Calculated properties

At the r2SCAN+rVV10 level, CoTaTe<sub>2</sub> [P2<sub>1</sub>/c] shows a mean Co Bader volume of 12.5 Å3, a mean Ta Bader volume of 14.7 Å3 and a mean Te Bader volume of 32.1 Å3.

According to DFT (r2SCAN), Cu<sub>2</sub>Ga<sub>2</sub>Sc [P4/nmm] has a mean Sc Bader volume of 12.2 Å3, a mean Cu Bader volume of 16.0 Å3 and a mean Ga Bader volume of 16.9 Å3.

According to DFT (r2SCAN), CoFeRuV [Pmmm] has a mean V Bader volume of 9.5 Å3, a mean Fe Bader volume of 10.9 Å3, a mean Co Bader volume of 12.8 Å3 and a mean Ru Bader volume of 17.1 Å3.

According to DFT (r2SCAN), AgIn<sub>4</sub>Ni [P4/mmm] has a mean Ni Bader volume of 16.4 Å3, a mean Ag Bader volume of 22.6 Å3 and a mean In Bader volume of 22.7 Å3.

According to DFT (r2SCAN), SrAuSn3 [Cmmm] has a mean Sr Bader volume of 20.9 Å3, a mean Au Bader volume of 28.7 Å3 and a mean Sn Bader volume of 30.4 Å3.

At the r2SCAN+rVV10 level, ReNClF5 [P21/m] shows a mean Re Bader volume of 8.9 Å3, a mean N Bader volume of 12.7 Å3, a mean Cl Bader volume of 24.3 Å3 and a mean F Bader volume of 15.1 Å3.

According to DFT (r2SCAN), MgRh<sub>3</sub>Si<sub>7</sub> [R-3c] has a mean Mg Bader volume of 6.0 Å3, a mean Rh Bader volume of 20.1 Å3 and a mean Si Bader volume of 13.5 Å3.

According to r2SCAN+rVV10, Ag3Br2Cl2 [P-1] has a mean Ag Bader volume of 18.3 Å3, a mean Br Bader volume of 30.6 Å3 and a mean Cl Bader volume of 24.6 Å3.

According to DFT (r2SCAN), Ba2PtSn3 [Pmm2] has a mean Ba Bader volume of 29.7 Å3, a mean Pt Bader volume of 33.9 Å3 and a mean Sn Bader volume of 35.2 Å3.

According to DFT (r2SCAN), Ag<sub>3</sub>Sn<sub>5</sub>Sr<sub>2</sub> [Ibam] has a mean Sr Bader volume of 21.3 Å3, a mean Ag Bader volume of 24.9 Å3 and a mean Sn Bader volume of 29.6 Å3.

According to DFT (r2SCAN), CsCuS<sub>4</sub>Sc<sub>2</sub> [Cmcm] has a mean Cs Bader volume of 30.6 Å3, a mean Cu Bader volume of 12.5 Å3, a mean Sc Bader volume of 10.8 Å3 and a mean S Bader volume of 27.6 Å3.

At the r2SCAN+rVV10 level, NaPbRbSe<sub>2</sub> [C2/m] shows a mean Rb Bader volume of 31.8 Å3, a mean Na Bader volume of 9.4 Å3, a mean Pb Bader volume of 35.1 Å3 and a mean Se Bader volume of 46.2 Å3.

At the r2SCAN+rVV10 level, Br<sub>6</sub>IPa [C2/m] shows a mean Pa Bader volume of 19.1 Å3, a mean I Bader volume of 46.3 Å3 and a mean Br Bader volume of 38.1 Å3.

At the r2SCAN+rVV10 level, Cl<sub>8</sub>HfK<sub>2</sub> [C2/m] shows a mean K Bader volume of 21.5 Å3, a mean Hf Bader volume of 11.4 Å3 and a mean Cl Bader volume of 32.7 Å3.

At the DFT (r2SCAN) level, Ba<sub>3</sub>O<sub>9</sub>SrTa<sub>2</sub> [P-3m1] shows a mean Ba Bader volume of 23.7 Å3, a mean Sr Bader volume of 15.0 Å3, a mean Ta Bader volume of 9.1 Å3 and a mean O Bader volume of 14.3 Å3.

According to DFT (r2SCAN), Ba<sub>2</sub>Ga<sub>3</sub>Zn<sub>2</sub> [C2/m] has a mean Ba Bader volume of 31.0 Å3, a mean Zn Bader volume of 24.4 Å3 and a mean Ga Bader volume of 25.5 Å3.

At the DFT (r2SCAN) level, AgAsS<sub>3</sub>Zn [Cc] shows a mean Ag Bader volume of 21.1 Å3, a mean Zn Bader volume of 13.3 Å3, a mean As Bader volume of 18.2 Å3 and a mean S Bader volume of 24.4 Å3.

At the r2SCAN+U+rVV10 level, AgF<sub>2</sub>Ni [R-3m] shows a mean Ag Bader volume of 26.3 Å3, a mean Ni Bader volume of 8.5 Å3 and a mean F Bader volume of 12.7 Å3.

At the DFT (r2SCAN) level, AgIn<sub>3</sub>La<sub>12</sub> [P4/mmm] shows a mean La Bader volume of 30.0 Å3, a mean Ag Bader volume of 35.1 Å3 and a mean In Bader volume of 40.8 Å3.

At the DFT (r2SCAN) level, Mg3Zr12Zn [P4/mmm] shows a mean Mg Bader volume of 6.6 Å3, a mean Zr Bader volume of 25.7 Å3 and a mean Zn Bader volume of 23.2 Å3.

At the DFT (r2SCAN) level, CaPdGa [Pnma] shows a mean Ca Bader volume of 13.8 Å3, a mean Pd Bader volume of 26.4 Å3 and a mean Ga Bader volume of 20.0 Å3.

At the DFT (r2SCAN) level, In6Ga3Sn [R32] shows a mean In Bader volume of 25.9 Å3, a mean Ga Bader volume of 21.6 Å3 and a mean Sn Bader volume of 28.9 Å3.

At the r2SCAN+rVV10 level, C<sub>7</sub>H<sub>12</sub>Ag<sub>3</sub>N<sub>3</sub>O<sub>6</sub>S [P-1] shows a mean Ag Bader volume of 21.7 Å3, a mean C Bader volume of 8.7 Å3, a mean O Bader volume of 15.4 Å3, a mean N Bader volume of 15.2 Å3, a mean H Bader volume of 3.7 Å3 and a mean S Bader volume of 5.1 Å3.

At the DFT (r2SCAN) level, Cs5Au3F [I4/mcm] shows a mean Cs Bader volume of 41.4 Å3, a mean Au Bader volume of 48.0 Å3 and a mean F Bader volume of 20.3 Å3.